1. Zr3MoN5 [P2_1/m]: r2SCAN meta-GGA computed energy band gap 0.08 eV
2. NbFe2Rh3 [C2/m]: r2SCAN meta-GGA (remark: the magnetic order is undecided) total magnetic moment per atom 1.10 μ_B/atom
3. Rb7Li5Cd3Mn2Fe2S14 [Cm]: r2SCAN+rVV10 formation energy per atom -1.22 eV/atom
4. BiFeInTe4 [P4/nmm]: r2SCAN+rVV10 ρ_calc 6.76 g/cc, formation energy ΔEcp relative to the most competing phases 134 meV per atom, E_coh 3.02 eV/atom, DOS at the Fermi level 0.42 per eV per atom
5. InTaO2 [Pmm2]: r2SCAN meta-GGA ρ_calc 7.95 g/cc, formation energy ΔEcp relative to the most competing phases 64 meV per atom, E_coh 6.11 eV/atom, DOS at the Fermi level 0.16 per eV per atom
6. In3O2 [Cmme]: r2SCAN meta-GGA ρ_calc 5.57 g/cc, E_coh 3.67 eV/atom, DOS at the Fermi level 0.199 per eV per atom
7. YAl3O6 [C2/c]: r2SCAN meta-GGA ρ_calc 4.14 g/cc, formation energy ΔEcp relative to the most competing phases 42 meV per atom, E_coh 6.64 eV/atom
8. ScInHfS5 [C2/c]: r2SCAN+rVV10 formation energy per atom -1.57 eV/atom
9. alpha-nickel(II) pyrophosphate: r2SCAN+U modulus of rigidity (G) 67 GPa, tensile modulus 172 GPa
10. zircon-type yttrium chromate(V): r2SCAN+U ρ_calc 4.31 g/cc, formation energy ΔEcp relative to the most competing phases -8 meV per atom
11. Ba2SnO3 [P2_1/c]: r2SCAN meta-GGA atomic volume 20.7 Å³ per atom
12. VMnAu [P4/nmm]: DFT (PBEsol) computed energy band gap 0.00 eV